Calculations on WNi4 [I4/m] with DFT-r2SCAN yield a lattice constant a of 5.684 Å and a c-axis length of 3.515 Å. Measurements on it find a = 5.73, c = 3.553 Å (tetragonal b.c., ordered, X-ray diffraction).
With DFT-r2SCAN, we obtain for hexagonal As3GeRh6Sr [P-6m2] a lattice constant a of 7.227 Å and a c-axis length of 3.837 Å.